Calculated properties

According to r2SCAN on HSE06 geometries, the H–O complex ($\mathrm{H_{i}}$–$\mathrm{O_{i}}$) in silicon (charge 0, spin 1/2, about Cs symmetry, nucleus: Si with 4 Si at 2.35 to 2.36 Å, 5.68 Å from the atom with the most spin, mean of 2 alike) (remark: this charge is never the stable one; probably depends on the cell's size; the isotropic part lacks core polarization) has a ²⁹Si isotropic hyperfine coupling constant of -34.2 MHz and an anisotropic ²⁹Si hyperfine constant b (A∥ = a + 2b) of -1.40 MHz.